First-principles data

At the HSEsol level, As substituting for S (next to 3 Cd and 1 Zn) in Cd7ZnS2Se6 (space group Pm) (1 in 4) (remark: doubtful) shows a calculated widest band gap in the vicinity of the Fermi level of 0.529 eV.
At the r2SCANh level, a neutral S vacancy (next to 3 Cd and 1 Zn) in Cd3ZnS3Se (space group Amm2) (32-atom cell) shows a calculated widest band gap in the vicinity of the Fermi level of 2.412 eV and a calculated E_LUMO − E_HOMO of 2.412 eV.
At the HSE level, the point defect Na(Sr) in cubic strontium aluminum niobate (space group Fm-3m) (25% Na-doped) (remark: doubtful: differences from other cells or methods may come from unequal k-meshes, smearings or other settings) shows a calculated widest band gap in the vicinity of the Fermi level of 4.585 eV.
At the GGA-PBEsol level, B substituting for C (4-fold site) in Ca3C3Cl2 (space group Cmcm) (16.7% B) shows a calculated widest band gap in the vicinity of the Fermi level of 1.120 eV and a calculated E_LUMO − E_HOMO of 0.000 eV.
According to HSE, monoclinic calcium tungsten oxide (space group C2/c) has a calculated widest band gap in the vicinity of the Fermi level of 5.591 eV and a calculated E_LUMO − E_HOMO of 5.591 eV.
According to r²SCAN, the point defect Br(S) (site 3 of 5) in trigonal Mg4Zn4S5Te3 (space group P3m1) (1 out of 15) (remark: doubtful) has a calculated widest band gap in the vicinity of the Fermi level of 0.683 eV.
According to sX-LDA, the point defect Va(Al)^× in monoclinic VAl2Cl8 (space group C2/c) (supercell of 44 atoms) (remark: doubtful) has a calculated widest band gap in the vicinity of the Fermi level of 2.282 eV.
At the HSE level, the point defect Mg(Cd) in chalcopyrite cadmium tin phosphide (space group I-42d) (1 out of 8) shows a calculated widest band gap in the vicinity of the Fermi level of 1.284 eV and a calculated E_LUMO − E_HOMO of 1.284 eV. When undoped CdSnP2 (I-42d) is measured, the band gap is 1.2 eV.
At the HSE level, Cl substituting for N in w-BN (space group P63mc) (2.78% Cl) (remark: doubtful: the cell's symmetry or starting geometry may have kept it from a lower structure) shows a calculated widest band gap in the vicinity of the Fermi level of 4.772 eV, a calculated E_LUMO − E_HOMO of 0.312 eV, a net spin magnetisation per cell of 2 μ_B and a largest local magnetic moment (spin contribution) of 0.173 μ_B. Experimentally, undoped BN (hexagonal, P63/mmc) has a band gap of 5.8 eV (298 K).
According to GGA-PBEsol, the point defect v(O)^× (site 12 of 12) in triclinic molybdic oxide (space group P1) (supercell of 32 atoms) has a calculated widest band gap in the vicinity of the Fermi level of 1.066 eV and a calculated E_LUMO − E_HOMO of 0.000 eV. When undoped MoO3 (orthorhombic layer structure, Pbnm, Pnma) is measured, the band gap is 3.05 eV (298 K).
At the r2SCAN+rVV10 level, the point defect v(Ga)^× (site 1 of 2) in orthorhombic InCu3Ga4O8 (space group Pmm2) (supercell of 32 atoms) (remark: doubtful: the moment doesn't fit the electron count, so bands are partly filled on this k-mesh) shows a calculated widest band gap in the vicinity of the Fermi level of 0.858 eV and a calculated E_LUMO − E_HOMO of 0.000 eV.
According to HSE, triclinic In4AlP2As3 (space group P1) has a calculated widest band gap in the vicinity of the Fermi level of 1.114 eV and a calculated E_LUMO − E_HOMO of 1.114 eV.
According to HSE, triclinic HgZn5S4Se2 (space group P1) has a calculated widest band gap in the vicinity of the Fermi level of 1.941 eV and a calculated E_LUMO − E_HOMO of 1.941 eV.
At the HSE level, the point defect Re(Mo) (site 1 of 3) in monoclinic WMo3S6Te2 (space group Pm) (1 out of 6) shows a calculated widest band gap in the vicinity of the Fermi level of 0.577 eV and a calculated E_LUMO − E_HOMO of 0.000 eV.
According to DSH, the point defect As(Te) (site 2 of 3) in tetragonal Mg3Cd2ZnTe6 (space group P-4m2) (1 out of 24) (remark: doubtful) has a calculated widest band gap in the vicinity of the Fermi level of 1.859 eV, a net spin magnetisation per cell of 1 μ_B and a largest local magnetic moment (spin contribution) of 0.343 μ_B.
According to DD-r2SCANH, a neutral Zn interstitial in HgZn4S5 (space group I-4) (40-atom cell) (remark: doubtful) has a calculated widest band gap in the vicinity of the Fermi level of 1.760 eV.
At the HSE level, the point defect La(Ac) in tetragonal Li2AcBS4 (space group I-42m) (1 out of 4) shows a calculated widest band gap in the vicinity of the Fermi level of 2.753 eV and a calculated E_LUMO − E_HOMO of 2.753 eV.
According to HSE, triclinic SnGe8Si3 (space group P1) has a calculated widest band gap in the vicinity of the Fermi level of 0.704 eV and a calculated E_LUMO − E_HOMO of 0.704 eV.
At the HSE12 level, orthorhombic Al2MnWO8 (space group Cmmm) shows a calculated widest band gap in the vicinity of the Fermi level of 2.285 eV, a calculated E_LUMO − E_HOMO of 2.285 eV and a largest local magnetic moment (spin contribution) of 2.975 μ_B.
According to HSE, the point defect v(Na)^× in monoclinic Na2Li2HfO4 (space group C2/m) (supercell of 27 atoms) has a calculated widest band gap in the vicinity of the Fermi level of 4.143 eV, a calculated E_LUMO − E_HOMO of 0.618 eV, a net spin magnetisation per cell of 1 μ_B and a largest local magnetic moment (spin contribution) of 0.361 μ_B.
According to GFN1-xTB (tight binding), orthorhombic Ge4Si3 (space group Imm2) has a calculated widest band gap in the vicinity of the Fermi level of 0.293 eV and a calculated E_LUMO − E_HOMO of 0.293 eV.
According to r²SCAN, the point defect Te(Se) (site 2 of 5) in monoclinic Hg2Zn3Se5 (space group Cm) (1 out of 15) has a calculated widest band gap in the vicinity of the Fermi level of 0.593 eV and a calculated E_LUMO − E_HOMO of 0.593 eV.
According to mTASK, monoclinic MgCuInTe3 (space group Cm) has a calculated widest band gap in the vicinity of the Fermi level of 1.303 eV and a calculated E_LUMO − E_HOMO of 1.303 eV.
According to TASK, the point defect v(Li)^× in elpasolite-type K2LiFeF6 (space group Fm-3m) (supercell of 40 atoms) has a calculated widest band gap in the vicinity of the Fermi level of 2.724 eV and a calculated E_LUMO − E_HOMO of 0.000 eV.
According to HSE, the point defect v(F)^× (site 3 of 3) in monoclinic CaCoF5 (space group C2/c) (supercell of 28 atoms) (remark: not the ground state; doubtful: the result may owe much to the strain of another method's geometry) has a calculated widest band gap in the vicinity of the Fermi level of 0.966 eV and a calculated E_LUMO − E_HOMO of 0.733 eV.
According to HSE06+D3(BJ), a neutral Hf vacancy in Hf2VSnS8 (space group P2/m) (36-atom cell) has a calculated widest band gap in the vicinity of the Fermi level of 0.640 eV, a calculated E_LUMO − E_HOMO of 0.363 eV, a net spin magnetisation per cell of 1 μ_B and a largest local magnetic moment (spin contribution) of 0.501 μ_B.
At the rVV10 level, triclinic InTeH (space group P1) shows a calculated widest band gap in the vicinity of the Fermi level of 1.060 eV and a calculated E_LUMO − E_HOMO of 1.060 eV.
According to r2SCAN+rVV10, the point defect Be(Sn) in NaCl-type tin(II) selenide (1 out of 27) (remark: doubtful: the cells may differ in a second way, such as a distortion that only some of them made, so their differences needn't come from the stated change) has a calculated widest band gap in the vicinity of the Fermi level of 0.249 eV and a calculated E_LUMO − E_HOMO of 0.249 eV. Experimentally, undoped SnSe (layered orthorhombic, Pnma) has a band gap of 0.86 eV (298 K).
At the HSE level, the point defect Se(Cl) (site 1 of 2) in tetragonal Fr2TaSCl5 (space group I4mm) (1 out of 20) (remark: doubtful) shows a calculated widest band gap in the vicinity of the Fermi level of 1.504 eV.
According to HSE, the point defect In(Cd) (site 3 of 3) in tetragonal MgCd7Te8 (space group I-42m) (1 out of 14) has a calculated widest band gap in the vicinity of the Fermi level of 1.302 eV and a calculated E_LUMO − E_HOMO of 0.000 eV.
At the M05 level, W substituting for Mg in Mg2C (space group Fm-3m) (1 in 32) (remark: doubtful: the moment doesn't fit the electron count, so bands are partly filled on this k-mesh) shows a calculated widest band gap in the vicinity of the Fermi level of 1.024 eV, a calculated E_LUMO − E_HOMO of 0.000 eV, a net spin magnetisation per cell of 3.25 μ_B and a largest local magnetic moment (spin contribution) of 1.258 μ_B.
According to PBE0, Si substituting for Sn in Mg2Sn2GeO8 (space group C2/m) (1 in 4) has a calculated widest band gap in the vicinity of the Fermi level of 5.201 eV and a calculated E_LUMO − E_HOMO of 5.201 eV.